monoclinic Ga2O3, Ir incorporated on the Ga sublattice (IrGa), octahedral Ga site, neutral charge state by HSE06 hybrid DFT => distance from Ir to O (the 4 nearest O) 2.04 Å, stretching force constant between Ir and O (the 4 nearest O) 12.0 eV/Å², distance from Ir to O (the 5th to 6th nearest O) 2.07 Å, stretching force constant between Ir and O (the 5th to 6th nearest O) 9.6 eV/Å²